Computed values

Task: estimate the PBEsol result for La6CuAgAl6Si4 (P-62m, no. 189).
Answer: electronic DOS in a window of about ±0.4 eV centered on the Fermi energy 0.477 states/eV per atom

Q: What does HSE06 give for B5P2AsSb2 (R3m, no. 160) (R3m chemical order, 0% hetero-pairs)?
A: The cell length a is 3.441 Å, the c-axis length is 42.27 Å, the theoretical density is 4.993 g/cm^3 and the average nearest-neighbour interatomic distance is 2.036 Å.